First-principles data

Compound, Symmetry, Case, Method, Result
Ge₂SiN₄, Cc, -3% isotropic strain within the (010) plane, PBEsol, lattice constant a 6.551 Å; lattice constant b 9.665 Å; lattice constant c 5.632 Å; density 5.241 g/cm³; mean distance to the nearest neighbour 1.767 Å; shortest distance from Si to its first shell of neighbours 1.730 Å
WSTe, Cm, -2.4% uniaxial strain along [100], PBE+D3(BJ), longest distance from S to its first shell of neighbours 2.441 Å; mean transverse strain 0.244 %
ordered Sn₀.₇₅Si₀.₂₅O₂, R3̄, "+1% biaxial strain parallel to (0001), zero out-of-plane strain", optB88-vdW, "hole mass (harmonic mean over directions) 2.275 m_e; energy relative to the unstrained cell 3.381 meV/atom; mean in-plane stress, positive in tension 4.860 GPa"
La₂PtGeO₆, R3̄, -, PBEsol, calculated band gap 0.00 eV